DFT results

[DFT-PBE] monoclinic Ta2NbVO10 in Pm, no. 6: lattice parameter a = 3.957 Å, b = 3.805 Å, c-axis lattice parameter = 12.79 Å, calculated density = 5.742 g/cm³, average nearest-neighbour interatomic distance = 1.844 Å, β (conventional cell) = 90.04 °